Computed values

We ran r2SCAN on the (1 1 0) facet of In4Sc5Zr (P4/mmm) (4.6-Å-thick slab) and found that its mean nearest-neighbor separation is 3.016 Å, its vertical distance between the film's topmost and bottommost nuclei is 2.554 Å and its minimum interatomic distance is 2.934 Å.
When a sheet of InSbS (C2/m) (4 layers) is calculated with r²SCAN+D3(BJ), the mean nearest-neighbor separation is 2.624 Å, the thickness between the outermost atoms is 19.96 Å and the mean interlayer d-spacing is 5.607 Å.
We ran r2SCAN on the (1 1 0) facet of Ag4NiSc5 (P4/mmm) (6.9-Å-thick slab) and found that its mean nearest-neighbor separation is 2.789 Å, its vertical distance between the film's topmost and bottommost nuclei is 4.863 Å and its minimum interatomic distance is 2.498 Å.
When the (10-11) facet of CuNi (R-3m) (4.3-Å-thick slab) is calculated with r2SCAN, the mean nearest-neighbor separation is 2.397 Å, the vertical distance between the film's topmost and bottommost nuclei is 3.520 Å and the minimum interatomic distance is 2.332 Å.
When the (010) surface of Ba3NF3 (P21/m) (8.0 Å film) is calculated with r2SCAN, the mean nearest-neighbor separation is 2.532 Å, the vertical distance between the film's topmost and bottommost nuclei is 6.269 Å and the minimum interatomic distance is 2.418 Å.
We ran PBEsol on a (010) thin film of Hf4O (approx. thickness 14 Å, Sn instead of the outermost Hf) and found that its mean nearest-neighbor separation is 2.261 Å, its thickness between the outermost atoms is 13.56 Å and its separation between a replacement atom and the closest atom in the rest of the thin film is 2.465 Å.
When the (1 0 0) facet of BiInMg2 (Pmmn) (8.0-Å-thick slab) is calculated with r2SCAN, the mean nearest-neighbor separation is 3.103 Å, the vertical distance between the film's topmost and bottommost nuclei is 5.628 Å and the minimum interatomic distance is 3.086 Å.
When the (1 0 0) facet of Fe2O3Pr2Se2 (I4/mmm) (3.9-Å-thick slab) is calculated with PBEsol, the mean nearest-neighbor separation is 2.215 Å, the vertical distance between the film's topmost and bottommost nuclei is 3.961 Å and the minimum interatomic distance is 2.007 Å.
We ran r²SCAN+D3(BJ) on a two-dimensional crystal of Al2Br3P3Si2 (P31m) (1-layer slab) and found that its mean nearest-neighbor separation is 2.233 Å, its thickness between the outermost atoms is 3.911 Å and its a is 6.522 Å.
We ran HSE06 on the (11-20) facet of Cs2PtF6 (cesium hexafluoroplatinate(IV)) (P-3m1) (9.3-Å-thick slab) and found that its mean nearest-neighbor separation is 2.172 Å, its vertical distance between the film's topmost and bottommost nuclei is 8.877 Å and its minimum interatomic distance is 1.919 Å.
We ran r2SCAN on the (1 1 0) facet of rock-salt lead polonide (11.6-Å-thick slab) and found that its mean nearest-neighbor separation is 3.220 Å, its vertical distance between the film's topmost and bottommost nuclei is 9.463 Å and its minimum interatomic distance is 3.158 Å.
When a sheet of TiV2Se6 (C2/m) (2 layers) is calculated with rVV10, the mean nearest-neighbor separation is 2.517 Å, the thickness between the outermost atoms is 9.536 Å and the mean interlayer d-spacing is 6.347 Å.
We ran r2SCAN on the (1 1 0) facet of CaNi5Sc4 (P4/mmm) (4.5-Å-thick slab) and found that its mean nearest-neighbor separation is 2.463 Å, its vertical distance between the film's topmost and bottommost nuclei is 2.805 Å and its minimum interatomic distance is 2.346 Å.
We ran r2SCAN on the (001) surface of Y2Pt (Pnma) (13.1 Å film) and found that its mean nearest-neighbor separation is 2.782 Å, its vertical distance between the film's topmost and bottommost nuclei is 11.73 Å and its minimum interatomic distance is 2.681 Å.
We ran r2SCAN on the (11-20) facet of CuPdSn2 (P-3m1) (6.1-Å-thick slab) and found that its mean nearest-neighbor separation is 2.624 Å, its vertical distance between the film's topmost and bottommost nuclei is 3.892 Å and its minimum interatomic distance is 2.604 Å.
When the (100) surface of SrPtAuSn2 (P4/nmm) (4.7 Å film) is calculated with r2SCAN, the mean nearest-neighbor separation is 2.768 Å, the vertical distance between the film's topmost and bottommost nuclei is 3.439 Å and the minimum interatomic distance is 2.644 Å.
When the (0 1 0) facet of C54 titanium digermanide (4.3-Å-thick slab) is calculated with r2SCAN, the mean nearest-neighbor separation is 2.613 Å, the vertical distance between the film's topmost and bottommost nuclei is 3.442 Å and the minimum interatomic distance is 2.603 Å.
When the (0 1 0) facet of PdSeTe (P2_1/m) (9.8-Å-thick slab) is calculated with r2SCAN, the mean nearest-neighbor separation is 2.551 Å, the vertical distance between the film's topmost and bottommost nuclei is 8.242 Å and the minimum interatomic distance is 2.506 Å.
We ran r2SCAN on the (1 1 0) facet of Br4Cl2IrK2 (C2/m) (11.5-Å-thick slab) and found that its mean nearest-neighbor separation is 2.601 Å, its vertical distance between the film's topmost and bottommost nuclei is 8.979 Å and its minimum interatomic distance is 2.318 Å.
When the (100) surface of CrMnAl (I4mm) (4.2 Å film) is calculated with PBEsol (remark: doubtful: the cell's symmetry or starting geometry may have kept it from a lower structure), the mean nearest-neighbor separation is 2.289 Å, the vertical distance between the film's topmost and bottommost nuclei is 3.380 Å and the minimum interatomic distance is 1.883 Å.
We ran HSE06+D3 on a two-dimensional crystal of At3In (C2/m) (2-layer slab) and found that its mean nearest-neighbor separation is 3.014 Å, its thickness between the outermost atoms is 10.75 Å and its mean interlayer d-spacing is 7.230 Å.
We ran HSE06 on the (100) surface of MgHg2Zn2Te5 (I-4m2) (8.9 Å film) and found that its mean nearest-neighbor separation is 2.686 Å, its vertical distance between the film's topmost and bottommost nuclei is 7.391 Å and its minimum interatomic distance is 2.609 Å.
When the (10-10) surface of AuBi2Sb (R-3m) (6.2 Å film) is calculated with r2SCAN, the mean nearest-neighbor separation is 2.883 Å, the vertical distance between the film's topmost and bottommost nuclei is 7.016 Å and the minimum interatomic distance is 2.793 Å.
We ran PBEsol on the (100) surface of Ga4AlAs5 (I-4) (13.5 Å film) and found that its mean nearest-neighbor separation is 2.482 Å, its vertical distance between the film's topmost and bottommost nuclei is 13.13 Å and its minimum interatomic distance is 2.429 Å.
When the (110) surface of Y5CuIn4 (P4/mmm) (4.9 Å film) is calculated with r2SCAN, the mean nearest-neighbor separation is 3.070 Å, the vertical distance between the film's topmost and bottommost nuclei is 3.051 Å and the minimum interatomic distance is 2.723 Å.
We ran PBEsol on the (10-10) facet of AlMn3Nb2 (P6_3/mmc) (12.5-Å-thick slab) and found that its mean nearest-neighbor separation is 2.450 Å, its vertical distance between the film's topmost and bottommost nuclei is 11.46 Å and its minimum interatomic distance is 1.983 Å.
We ran PBEsol on the (1 0 1) facet of In4Pt (P4/nbm) (6.4-Å-thick slab) and found that its mean nearest-neighbor separation is 2.695 Å, its vertical distance between the film's topmost and bottommost nuclei is 5.038 Å and its minimum interatomic distance is 2.656 Å.
When the (1 1 0) facet of FeRuSnZr (F-43m) (6.7-Å-thick slab) is calculated with r2SCAN, the mean nearest-neighbor separation is 2.678 Å, the vertical distance between the film's topmost and bottommost nuclei is 4.837 Å and the minimum interatomic distance is 2.618 Å.
We ran PBEsol on a two-dimensional crystal of GeS6Sn5 and found that its mean nearest-neighbor separation is 2.521 Å, its thickness between the outermost atoms is 2.902 Å, its a is 5.710 Å, its b-axis length is 8.986 Å, its mean bond length at the Ge site for 3-fold coordination is 2.472 Å and its mean bond length at the Sn site for 3-fold coordination is 2.692 Å.
We ran r2SCAN on the (1 1 0) facet of AlLaMgY (F-43m) (10.6-Å-thick slab) and found that its mean nearest-neighbor separation is 3.205 Å, its vertical distance between the film's topmost and bottommost nuclei is 8.236 Å and its minimum interatomic distance is 3.171 Å.
When the (0 1 0) facet of HgSe3Zn2 (Cc) (12.3-Å-thick slab) is calculated with HSE06, the mean nearest-neighbor separation is 2.464 Å, the vertical distance between the film's topmost and bottommost nuclei is 10.65 Å and the minimum interatomic distance is 2.394 Å.
When the (1 0 0) facet of Ge2NiPd2V (P2_1/m) (12.4-Å-thick slab) is calculated with PBEsol, the mean nearest-neighbor separation is 2.477 Å, the vertical distance between the film's topmost and bottommost nuclei is 10.22 Å and the minimum interatomic distance is 2.366 Å.